DFT results

At the r2SCAN+rVV10 level, a hexagonal YCuO2(10-10)/orthorhombic InGaN2(110) [wurtzite (10-10)] junction shows an ideal work of separation (W_sep) of 1.36 J m⁻², a shortest film–substrate distance of 1.85 Å and an interface dipole Δ of 0.145 eV.

At the evGW0 from r2SCAN level, Ca2AlTaO6 (P21/c, No. 14) shows a minimum direct band gap (evGW0) of 7.08 eV.

According to r²SCAN, Ti2GaGe3 (Amm2) has a formation enthalpy of -0.45 eV atom⁻¹.

At the r2SCAN+rVV10 with HSE06 band edges level, cubic ZnS(100) deposited on cubic LaAlO3(100), fit 3 shows a valence band offset (ZnS relative to LaAlO3) of 1.27 eV and a conduction band offset (ZnS relative to LaAlO3) of -0.193 eV.